Simulation summary

crystal & case & theory & remark & distance from Sc to C (the 3 nearest C) [Å] & stretching force constant between Sc and C (the 3 nearest C) [eV/Å²] & distance from Sc to C (the 4th nearest C) [Å] & stretching force constant between Sc and C (the 4th nearest C) [eV/Å²] \\
\hline
4H-silicon carbide & Sc at the Si position (Sc$_{Si}$), 4H, Si(k) site, q = -1 & PBEsol & from a small supercell, whose images affect the defect strongly & 2.09 & 11.2 & 2.13 & 9.4 \\